Computed values

When a defect pair of Sc at the Si position and the C self-interstitial in 4H-carborundum (4H polytype, charge 0, spin 1/2, on the quasi-cubic site of Si, about Cs symmetry, nucleus: C with 4 Si at 1.86 to 1.91 Å, 3.49 Å from the atom with the most spin) is calculated with DD-PBE0 on HSE06 geometries, the isotropic ¹³C hyperfine coupling a is 7.18 MHz, the axial ¹³C hyperfine coupling b (A∥ = a + 2b) is 1.84 MHz and the net spin on the atom (in its Voronoi cell) is 0.015 electrons.

When the reaction Ti(N(CH3)2)2Cl2* → Ti(N(CH3)2)2Cl* + Cl* on Al-terminated Al3Ti(110) precovered with 17.1 Al per nm² (slab area 1.4 × 10⁻¹⁴ cm² per cell) is calculated with harmonic transition-state theory on RPBE//rev-vdW-DF2 (remark: may be too fast, as any rise to the separated fragments isn't counted), the log10 of the reaction probability per collision from the gas (300 °C) is -12.8.

When hydrogen interstitial (H_i) in amorphous In-Hf oxide with In:Hf = 5:1 (+1 charge state, OH with O bonded to In×3 (2.18/2.32/2.33 Å), d(H···O) = 1.68 Å to the next O) is calculated with r2SCAN (remark: a learned potential made the glass; this method's wavenumbers just missed their lab check), the harmonic O-H stretch wavenumber is 3158 cm-1, the O-H bond length is 0.993 Å and the Bader charge of H is 0.60 e.

We ran r2SCAN on a defect pair of P at the Te position and interstitial H in sphalerite zinc telluride (charge 0, C3v symmetry, local vibrational mode: the 2nd highest of 7 found about its light atoms, a bend or wag of H across its bond to P, 2-fold degenerate) (remark: the defect has a further local mode, which wasn't calculated) and found that its share of the mode's kinetic energy (on the defect's H) is 0.92 and its share of the mode's kinetic energy (on the defect's P) is 0.07.

We ran transition-state theory on r2SCAN+rVV10 on the reaction La-O + H2 → La-H + H-O of one molecule with one La-O bond in amorphous La2O3 (at one 2.41 Å bond picked as typical, with the attacked La bonded to 7 O, and the leaving O to 3 La at angles of 104° and 122° to the bond) (remark: not checked against measurements; a learned potential made the glass; other bonds change too; the attacked bond doesn't fully break; the product is barely a minimum; no tunnelling or back reaction) and found that its log10 of the prefactor in s⁻¹ (including the zero-point term, 25 °C) is 14.2, its log10 of the prefactor in s⁻¹ (including the zero-point term, 400 °C) is 13.4 and its log10 of the prefactor in s⁻¹ (including the zero-point term, 900 °C) is 13.2.

We ran transition-state theory on r2SCAN+rVV10 on a single Sb adatom at a close-packed step of Pt(100) (remark: this method missed its lab check on barriers; the program warned about an electronic state) and found that its rate per path of descending the step by a hop (25 °C) is 9.2e-10 s⁻¹, its rate per path of descending the step by a hop (100 °C) is 1.9e-05 s⁻¹, its rate per path of descending the step by a hop (250 °C) is 1.5 s⁻¹ and its rate per path of descending the step by a hop (400 °C) is 800 s⁻¹.

When a defect pair of an O monovacancy and interstitial H in alpha-beryllium monoxide (charge -1, Cs symmetry, local vibrational mode: the 3rd highest of 3) is calculated with HSE06 at r2SCAN's lattice, the harmonic wavenumber is 1493 cm-1.

When diffusion of the interstitial N along the coincidence interface of C54 TiSi2(001) with Si-terminated 3C-SiC(111) (3:7 surface cell match, 10.7° rotation, SiC strained by 1.6% and 1%, a < b < c setting) is calculated with r2SCAN (remark: this method missed its lab check; an idealized interface), the segregation energy from the same defect in bulk TiSi2 (negative if bound) is -2.59 eV.

When oxygen vacancy near the a-HfO₂/a-In₂O₃ interface (d = 5.4 Å from interface 1 into a-HfO₂, local coordination 2 × Hf) is calculated with HISS (remark: one site in one model; a nearby site is lower; a lower state of another sort isn't counted; not converged with the cell's size; a lower structure may be missing; the same calculation in HSE06 missed its lab check), the effective correlation energy U (charge +1) is -0.61 eV.

When a C atom (bonded to 3 H and Al; C-Al 1.98 Å) of intact adsorbed AlMe2(OiPr) on hydroxylated monoclinic ZrO2(-111), with 4.5 bridging OH per nm² (coverage 0.75 per nm²) is calculated with PBEsol ΔSCF on r2SCAN+rVV10 geometries (remark: its lab check passed, but had no case like this; a bond of the surface opens), the core-level C 1s binding energy (from the vacuum level of the adsorbate-free surface, calibrated to one measured line) is 288.02 eV.

When a surface Ir atom (bonded to 9 Ir, and to Ru of the adsorbate; level with the adsorbate-free surface's top heavy atom; one of 4 alike) beside the adsorbed product of the step Ru(EtCp)2 → Ru(EtCp)* + EtCp* on bare Ir(111) (coverage 0.98 per nm²) is calculated with r2SCAN on r2SCAN+rVV10 geometries (remark: the product may have lower forms), the Bader charge of Ir (ground state) is -0.09 e, the Bader charge of Ir (with the core hole, counting its charge) is -0.24 e and the range of the initial-state Ir 4f7/2 shifts over the like atoms (highest less lowest) is 0.34 eV.

We ran rev-vdW-DF2 on a ZrSSe (Se-Zr-S from the bottom) on SnS₂ bilayer with the SnS₂ layer on AbC and the ZrSSe layer on BcA sites (anion positions in capital letters, lowest plane first, strained to remove the lattice mismatch) (remark: not checked against measurements; sensitive to the choice of valence shells) and found that its energy relative to AbC AbC stacking is 20.75 meV per unit cell and its interlayer spacing between the facing atomic planes is 3.048 Å.